compound  symmetry  system  method  remark  result
MgCd2HgS4  P3m1  -  r²SCAN  -  minimum optical phonon frequency ω_min at the Γ point (imaginary modes negative) 25.71 1/cm; average κL at 300 K 3.689 W m⁻¹ K⁻¹; κph(300 K) perpendicular to the c axis 4.783 W m⁻¹ K⁻¹; mean κ_lat of the monoisotopic crystal at T = 300 K 3.792 W m⁻¹ K⁻¹
LiMgH3  R3c  -  r2SCAN+D3(BJ)  -  minimum optical phonon frequency ω_min at the Γ point (imaginary modes negative) 210.4 1/cm; average ε∞ 3.629; long-wavelength index of refraction (isotropic average) 1.905; birefringence (ne − no) 0.011
AsOF  Pna21  -  r2SCAN+D3(BJ)  -  minimum optical phonon frequency ω_min at the Γ point (imaginary modes negative) 52.30 1/cm
BiSb3S6  Cm  at 0.5 GPa  PET-OMAD-S+D3(BJ) (machine-learned potential)  -  minimum optical phonon frequency ω_min at the Γ point (imaginary modes negative) 51.90 1/cm
LaFe2Si2  I4/mmm  -  r²SCAN  doubtful  minimum optical phonon frequency ω_min at the Γ point (imaginary modes negative) 134.4 1/cm
Ga5P2As2Sb  R3m  +0.5% biaxial strain in the (10-10) plane  r²SCAN  -  minimum optical phonon frequency ω_min at the Γ point (imaginary modes negative) 41.52 1/cm
ordered AlP0.8As0.2  I-4m2  -  r²SCAN  -  minimum optical phonon frequency ω_min at the Γ point (imaginary modes negative) 92.55 1/cm; average κL at 300 K 54.33 W m⁻¹ K⁻¹; κph(300 K) perpendicular to the c axis 64.97 W m⁻¹ K⁻¹; mean κ_lat of the monoisotopic crystal at T = 300 K 54.33 W m⁻¹ K⁻¹
Cd2GeTe4  I-4  lattice fixed to that of Hg2GeTe4  r²SCAN  -  minimum optical phonon frequency ω_min at the Γ point (imaginary modes negative) 43.65 1/cm